First-principles data

r²SCAN run on low-density non-crystalline InGaZnO₄ (mass density 4.75 g/cm³), Ga atom (bonded to 4 O; 3.35 Å from the defect) at an O vacancy (charge 0; the missing O was bonded to 2 In and 1 Ga; nearest metals Ga at 1.4 Å, In at 1.7 Å, In at 2.3 Å, Ga at 3.3 Å and Zn at 3.8 Å) (remark: not checked against measurements; a learned potential made the glass; with the core hole its sign may differ) finished: Ga 1s binding energy shift in the initial-state approximation, relative to the Ga mean in the pristine film = -0.16 eV, initial-state Ga 1s core-level shift (CLS) from the same atom's binding energy in the pristine structure = -0.03 eV